{"formula": "AgAuPdSn", "sg": "P3m1", "xc": "TM", "remark": "doubtful: it includes the strain energy of another functional's geometry", "heat of formation [eV atom⁻¹]": -0.1}
{"formula": "MnCoPtGa", "sg": "F-43m", "case": "(110) surface, 6.3 Å film", "xc": "HSE06 hybrid DFT", "theoretical band gap [eV]": 0.0}
{"formula": "trigonal Hf3S5Te", "sg": "P31m, no. 157", "case": "sheet, 1-layer slab", "xc": "HSE12", "theoretical band gap [eV]": 1.9}
{"formula": "(010) monoclinic Ge2Sc2Se5 surface", "sg": "Cm, no. 8", "case": "10.9 Å thick film", "xc": "PET-OMat-S (machine-learned potential)", "γ_surf [J m⁻²]": 0.1}
{"formula": "orthorhombic BaSeTe", "sg": "Imm2, no. 44", "xc": "TM", "electronic DOS in a window of about ±0.4 eV centered on the Fermi energy [states/eV per atom]": 0.172}
{"formula": "2H-CuO2Sc", "sg": "P63/mmc, no. 194", "case": "Nb-for-Cu substitution (NbCu), 1 out of 8", "xc": "DD-r2SCANH", "remark": "doubtful: differences from other cells or methods may come from unequal k-meshes, smearings or other settings", "highest spin moment of any atom [μ_B]": 0.891}
{"formula": "Zn4Se3Te", "sg": "I-42m", "case": "neutral Zn-on-Te antisite, 32-atom cell, from the pure elements", "xc": "r2SCAN meta-GGA", "formation energy [eV]": 4.0}
{"formula": "(100) tetragonal C2NiSc surface", "sg": "P4/nmm, no. 129", "case": "8.3 Å thick film", "xc": "r2SCAN meta-GGA", "electronic DOS in a window of about ±0.2 eV centered on the Fermi energy [states/eV per atom]": 0.444}